Computed values

formula	system	theory	remark	ionisation energy (from the bulk band edge, face with the higher vacuum level) [eV]	ionisation energy (from the bulk band edge, face with the lower vacuum level) [eV]
substrate-free Hf0.5Zr0.5O2 film 8 cation layers thick, cut parallel to the (110) plane of the monoclinic P21/c crystal	Hf and Zr in alternate planes, with 1 HF taken up on each face per 38 Å² cell	r2SCAN+rVV10	the same calculation in HSE06 missed its lab check; sensitive to the arrangement of H; the k-mesh can miss a band edge	7.74	7.66